| formula | symmetry | system | functional | remark | result |
|---|---|---|---|---|---|
| Y₆Sb₅Se | C2/m, no. 12 | (010) surface plane, 6.4 Å film | HSE03 | - | D(E) averaged from about 0.2 eV below to about 0.2 eV above E_F 0.494 states/eV per atom |
| TiSiO₄ (titanium orthosilicate) | F-43m, no. 216 | neutral point defect Liᵢ, 24-atom cell, from the pure elements | r²SCAN+D3(BJ) | - | energy of formation 1.07 eV |
| LaHfRh₂ | P4/mmm, no. 123 | (110) surface plane, 6.9 Å film | r2SCAN | - | workfunction 3.23 eV |
| K2SrCd2O4 | C2/m | - | HSE06 | - | theoretical widest band gap in the vicinity of the Fermi level 2.732 eV; theoretical HOMO-LUMO gap 2.732 eV |
| Sr₄ZnIn | P4/mmm, no. 123 | neutral point defect Bᵢ, 24-atom cell, from the pure elements | r²SCAN-L | doubtful: it includes the strain energy of another functional's geometry | energy of formation 1.22 eV |
| Fe₄PtNi | - | film with its surfaces parallel to the (110) planes, about 8 Å thick (on the ordered crystal's own axes), with Co for the outermost Fe | HSEsol | - | D(E) averaged from about 0.2 eV below to about 0.2 eV above E_F 0.293 states/eV per atom; spin polarization near the Fermi level -39.57 %; largest on-site spin moment 3.297 μ_B |
| HfTe₂ (hafnium(IV) telluride) | P6₃mc, no. 186 | point defect Ta_Hf, 1 in 8 | rVV10 | doubtful | D(E) averaged from about 0.4 eV below to about 0.4 eV above E_F 0.314 states/eV per atom |
| CoAl₃ | P-3m1, no. 164 | neutral point defect v_Al (3-fold site), 36-atom cell, Al-rich | r2SCAN | - | energy of formation 1.44 eV |